Crystal & Space group & Method & Remark & Magnetic moment [μB/atom] \\
\hline
Rb2MnHgCl6 & R-3 & r²SCAN+rVV10 & not the ground state & 0.50 \\